Simulation summary

rock-salt LaTe in Fm-3m, (110) surface, 6.8 Å film
functional: DFT-LDA
remark: doubtful
electronic density of states near the Fermi level (within about 0.2 eV): 0.657 states/eV per atom

ZrTiSi2 in Pmn21, (100) surface, 5.6 Å film
functional: DFT (PBE)
electronic density of states near the Fermi level (within about 0.2 eV): 0.527 states/eV per atom

CuCoSi2 in No. 31
functional: DFT (PBEsol)
electronic density of states near the Fermi level (within about 0.2 eV): 0.352 states/eV per atom

NbPSe(1 0 0) surface in No. 71, 5.1 Å slab
functional: DFT (r2SCAN)
electronic density of states near the Fermi level (within about 0.2 eV): 0.645 states/eV per atom

L10 PtPd(1 0 1) surface in No. 123, 4.6 Å slab
functional: DFT (PBEsol)
electronic density of states near the Fermi level (within about 0.2 eV): 2.152 states/eV per atom

NiMo(1 0 0) surface in No. 129, 11.0 Å slab
functional: DFT (PBEsol)
electronic density of states near the Fermi level (within about 0.2 eV): 0.989 states/eV per atom

TiNbRu2 in P4/mmm, (110) surface, 4.4 Å film
functional: DFT (PBE)
remark: doubtful
electronic density of states near the Fermi level (within about 0.2 eV): 0.843 states/eV per atom

WC-type MoC
functional: DFT (PBE)
electronic density of states near the Fermi level (within about 0.2 eV): 0.218 states/eV per atom
mean Fermi velocity ⟨vF⟩: 5.476 10⁵ m/s

PtHfSi2 in No. 26
functional: DFT-LDA
electronic density of states near the Fermi level (within about 0.2 eV): 0.472 states/eV per atom

TaVC in P3m1, (11-20) surface, 6.0 Å film
functional: WC
electronic density of states near the Fermi level (within about 0.2 eV): 0.958 states/eV per atom

W3V(0 1 0) surface in No. 65, 8.9 Å slab
functional: DFT-LDA
electronic density of states near the Fermi level (within about 0.2 eV): 0.792 states/eV per atom

TaTiCN(11-20) surface in No. 160, 4.6 Å slab
functional: DFT (PBEsol)
electronic density of states near the Fermi level (within about 0.2 eV): 0.484 states/eV per atom

AlInAsSb(11-20) surface in No. 160, 5.8 Å slab
functional: DFT-LDA
remark: doubtful: the cell's symmetry or starting geometry may have kept it from a lower structure
electronic density of states near the Fermi level (within about 0.2 eV): 0.397 states/eV per atom

EuCd2As2 in P-3m1, (0001) surface, 14.2 Å film
functional: DFT (r2SCAN)
remark: doubtful
electronic density of states near the Fermi level (within about 0.2 eV): 0.108 states/eV per atom
spin polarization P close to the Fermi level: 81.85 %

CoAgAl2 in P4/mmm
functional: vdW-DF-C09
electronic density of states near the Fermi level (within about 0.2 eV): 0.449 states/eV per atom
mean Fermi velocity ⟨vF⟩: 4.986 10⁵ m/s
spin polarization P close to the Fermi level: -3.69 %
maximum spin magnetic moment on a single atom: 0.341 μ_B

Al2Cu3(1 0 0) surface in No. 12, 3.5 Å slab
functional: DFT (PBEsol)
electronic density of states near the Fermi level (within about 0.2 eV): 0.381 states/eV per atom

Ni2Ge(10-10) surface in No. 194, 13.8 Å slab
functional: DFT (PBEsol)
electronic density of states near the Fermi level (within about 0.2 eV): 0.669 states/eV per atom

RhRu2(0 0 1) surface in No. 15, 4.2 Å slab
functional: DFT (r2SCAN)
electronic density of states near the Fermi level (within about 0.2 eV): 1.262 states/eV per atom

Cu3Au-type Zn3Ti(1 1 1) surface, 11.1 Å slab
functional: MS2
electronic density of states near the Fermi level (within about 0.2 eV): 0.742 states/eV per atom

GeSi2C2Sn(1 0 0) surface in No. 119, 6.9 Å slab
functional: DFT (PBEsol)
electronic density of states near the Fermi level (within about 0.2 eV): 0.225 states/eV per atom

NbTiO4(1 0 0) surface in No. 65, 13.4 Å slab
functional: DFT (PBE)
electronic density of states near the Fermi level (within about 0.2 eV): 0.500 states/eV per atom

RhSi(0 0 1) surface in No. 14, 5.1 Å slab
functional: RPBE
electronic density of states near the Fermi level (within about 0.2 eV): 0.452 states/eV per atom

α-W(1 1 0) surface, 11.2 Å slab
functional: WC
electronic density of states near the Fermi level (within about 0.2 eV): 0.696 states/eV per atom

W2Ta in No. 69
functional: DFT (PBEsol)
electronic density of states near the Fermi level (within about 0.2 eV): 0.441 states/eV per atom
mean Fermi velocity ⟨vF⟩: 7.834 10⁵ m/s

MnSb4, thin film exposing the (110) face, around 8 angstroms thick, outermost antimony swapped out for bismuth
functional: DFT (PBE)
electronic density of states near the Fermi level (within about 0.2 eV): 0.610 states/eV per atom
spin polarization P close to the Fermi level: 10.47 %
maximum spin magnetic moment on a single atom: 3.556 μ_B

SnZrSe4 in No. 10
functional: DFT (PBEsol)
electronic density of states near the Fermi level (within about 0.2 eV): 0.263 states/eV per atom

AlCoAg(1 1 0) surface in No. 107, 12.2 Å slab
functional: DFT (r2SCAN)
electronic density of states near the Fermi level (within about 0.2 eV): 0.506 states/eV per atom

Cu2NiCo3(1 0 0) surface in No. 12, 6.2 Å slab
functional: DFT-LDA
electronic density of states near the Fermi level (within about 0.2 eV): 1.315 states/eV per atom
spin polarization P close to the Fermi level: -70.67 %
maximum spin magnetic moment on a single atom: 1.577 μ_B

NbSe2 in P63/mmc, sheet, 1 layer
functional: DFT-LDA
electronic density of states near the Fermi level (within about 0.2 eV): 0.888 states/eV per atom

Ni9PtFe2(0001) surface in No. 164, 18.6 Å slab
functional: DFT (PBE)
electronic density of states near the Fermi level (within about 0.2 eV): 1.145 states/eV per atom
spin polarization P close to the Fermi level: -64.97 %
maximum spin magnetic moment on a single atom: 3.071 μ_B

Heusler AlRu2Ti in No. 225
functional: r2SCAN+SOC
electronic density of states near the Fermi level (within about 0.2 eV): 0.836 states/eV per atom
mean Fermi velocity ⟨vF⟩: 3.390 10⁵ m/s

Sn2La(1 0 0) surface in No. 65, 6.8 Å slab
functional: revPBE
electronic density of states near the Fermi level (within about 0.2 eV): 0.899 states/eV per atom